* Fm-3m Li2O(111) on I4/mmm Bi2O2Se(101), fit 3: r2SCAN+rVV10 interface separation energy 0.530 J/m2, minimum interfacial distance 1.93 Å, interfacial dipole shift -0.770 eV
* P42/mnm MgF2(100)/Pn-3m SiC2N4(100) interface, coincidence cell 2: r2SCAN+rVV10 minimum interfacial distance 1.63 Å
* HfS2 on ZrS2: r2SCAN+rVV10 binding energy per unit area 13.7 meV/Å^2, interlayer distance d 3.31 Å, dipole-induced potential step at the interface -0.0228 eV
* Pm-3m KMgF3(100) on Fd-3m CoAl2O4(100): r2SCAN+rVV10 minimum interfacial distance 1.81 Å, interfacial dipole shift -2.80 eV
* ordered Zr0.25Ti0.75Re [Im-3m]: PBEsol shear modulus μ 87 GPa, Young's modulus (Y) 231 GPa
* Fm-3m Pt(111)/P-3m1 La2O2S(01-11) interface: r2SCAN+rVV10 minimum interfacial distance 2.07 Å, interfacial dipole shift 2.04 eV
* Fm-3m Ag(111)/F-43m ZnS(110) interface, coincidence cell 3: r2SCAN+rVV10 minimum interfacial distance 2.51 Å, interfacial dipole shift -0.422 eV
* Pca21 ZrO2(100) on P-31m CaSb2O6(10-12): r2SCAN+rVV10 interface separation energy 1.54 J/m2, minimum interfacial distance 1.91 Å, interfacial dipole shift 0.428 eV